CdPbP2 in I-42d was studied in HISS, where its calculated lowest direct bandgap equals 0.365 eV.